Computed values

Experimentally, MnS (α, Fm-3m) has an ordered moment of 5 μB (for Mn, 4.2 K). At the DFT (LDA) level, MnS (space group I-4m2) shows a largest spin moment on one atom of 3.275 μB.
According to DFT-r2SCAN, GeSe2 (space group I-42d) (+1.6% biaxial strain in the (001) plane) has a hole mass (harmonic mean over directions) of 0.525 m_e, an energy relative to the unstrained cell of 0.659 meV/atom and a mean in-plane stress, positive in tension of 0.237 GPa.
According to PBEsol+DMFT, Ir3FeTa2 (space group Cmmm) has a largest lasting moment of a d shell in the paramagnet of 0.385 μB, a largest instantaneous moment of a d shell of 1.818 μB and a mass enhancement of the quasiparticles of 1.267.
At the DFT-HSE06 level, Li2MnGeSe4 (space group I-42m) (spins up-up-down) shows a magnetic moment of 0.21 μB/atom.
According to DFT-PBEsol, BiHgBaNa (space group F-43m) (+0.5% biaxial strain in the (111) plane) has a volume of 32.5 Å³/atom.
According to DFT-HSE06, Ni2PdTa3 (space group P4/mmm) (remark: doubtful) has a density of states within about 0.2 eV of the Fermi level of 0.691 states/eV per atom.
According to DFT-PBEsol, AlInS3 (space group R3c) (-1% biaxial strain in the (0001) plane) has a lattice constant a of 6.234 Å, a lattice constant c of 16.94 Å, a density of 4.158 g/cm³, a mean distance to the nearest neighbour of 2.408 Å, a shortest distance from Al to its first shell of neighbours of 2.381 Å and a longest distance from Al to its first shell of neighbours of 2.467 Å.
According to PET-OMat-S (machine-learned potential), MgZn5Se2Te4 (space group P3m1) (+2.25% uniaxial strain along [1-100], other dimensions held) has an energy relative to the unstrained cell of 3.124 meV/atom and a uniaxial stress, positive in tension of 1.524 GPa.
At the DFT-PBEsol level, RhNiMnTa (space group I-4m2) shows a volume of 13.2 Å³/atom.
At the HLE16 level, CO2 (space group P42/mnm) (at 1 GPa) shows a computed smallest direct gap of 8.427 eV.
According to MACE-MPA-0 (machine-learned potential), NiPdBa2Sb2 (space group P-6m2) has a shear modulus (Hill average) of 21.00 GPa, a Young's modulus (Hill average) of 55.10 GPa, an elastic constant C11 of 95.41 GPa, an elastic constant C12 of 58.44 GPa, an elastic constant C13 of 25.55 GPa and an elastic constant C33 of 58.70 GPa.
At the SevenNet-l3i5 (machine-learned potential) level, Cr6GaP (space group Pm-3) shows a longitudinal speed of sound in a polycrystal of 6.989 km/s, a transverse speed of sound in a polycrystal of 3.067 km/s and an elastic Debye temperature of 455.9 K.
Measurements on unstrained AlAgTe2 (chalcopyrite, I-42d) find a = 6.309, c = 11.85 Å (298 K). According to DFT-HSE06, AlAgTe2 (space group I-42d) (-3% biaxial strain in the (100) plane) has a lattice constant c of 11.74 Å, a density of 5.395 g/cm³, a mean distance to the nearest neighbour of 2.655 Å, a shortest distance from Al to its first shell of neighbours of 2.608 Å, a longest distance from Al to its first shell of neighbours of 2.616 Å and a strain normal to the (100) plane of 3.621 %.
At the DFT-HSE06 level, Cu3AgZn2Si2Te8 (space group C2) shows a lattice constant a of 8.530 Å, a lattice constant b of 12.15 Å, a lattice constant c of 8.534 Å, a density of 5.654 g/cm³, a mean distance to the nearest neighbour of 2.578 Å and a β of the conventional cell of 90.01 °.
At the DFT (LDA) level, GaNa2BO4 (space group I-4) shows a formation energy of -2.27 eV/atom.
According to GW (G0W0@r2SCAN), RhNaS2 (space group R-3m) has a computed band gap of 1.74 eV.
According to PBEsol+SOC, Pd2CuGa (space group P4/mmm) (+0.8% biaxial strain in the (001) plane) has a density of states within about 0.2 eV of the Fermi level of 0.195 states/eV per atom and a mean Fermi velocity of 6.244 10⁵ m/s.
At the SCAN+rVV10 level, CS2 (space group Pbcn) shows a computed band gap of 3.39 eV.
According to DFT-PBEsol, CaIrO3-type Al2O3 (space group Cmcm) has a hole mass (harmonic mean over directions) of 1.009 m_e.
According to DFT-PBEsol, PdCoO3 (space group R3) (R3 order with 62% unlike pairs) has an energy relative to the R-3 order of 29.80 meV/atom.
According to DFT-r2SCAN, IrCuO3 (space group C2/m) (remark: doubtful: the average over energy may be far from the value at the Fermi level itself, and can even change the other way) has a density of states within about 0.2 eV of the Fermi level of 0.697 states/eV per atom.
According to r2SCAN+rVV10, Pt2SnHfSe8 (space group P2/m) (+1.5% biaxial strain in the (001) plane) has a volume of 24.1 Å³/atom.
According to DFT-PBEsol, Cd3Rh2 (space group P-3m1) (remark: without LO-TO splitting) has a highest zone-center phonon of 217 cm-1.
According to PET-OMat-S (machine-learned potential), AuPd5 (space group P4/mmm) has a volume of 15.7 Å³/atom.
At the LDA+U level, URbF6 (space group R-3) (remark: doubtful; without LO-TO splitting) shows a highest zone-center phonon of 603 cm-1.
At the PET-MAD-S 1.6 (machine-learned potential) level, V3TiC3 (space group R3m) (remark: without LO-TO splitting) shows a highest zone-center phonon of 693 cm-1.
According to MEAM (force field), B2 MnNi (space group Pm-3m) (-1% uniaxial strain along [001]) has an energy relative to the unstrained cell of -0.408 meV/atom and a uniaxial stress, positive in tension of 1.028 GPa.
At the r2SCAN+rVV10 level, Zn2CrS4 (space group I-42m) shows a hole mass (harmonic mean over directions) of 1.348 m_e and a largest spin moment on one atom of 2.103 μB.
According to HSE06+D3, C14H4Te12 (space group P-1) has a longest distance from Te to its first shell of neighbours of 2.106 Å.
At the DFT-r2SCAN level, TiNbAl6 (space group Cmme) (at 8 GPa) shows a lattice constant a of 5.310 Å, a lattice constant b of 8.406 Å, a lattice constant c of 10.62 Å, a density of 4.241 g/cm³ and a mean distance to the nearest neighbour of 2.643 Å.
At the DFT-PBEsol level, Sn2PtSr (space group Cmcm) shows a density of states within about 0.2 eV of the Fermi level of 0.441 states/eV per atom.
According to optB88-vdW, C3H3IN2O3 (space group P21/m) has a computed band gap of 2.80 eV.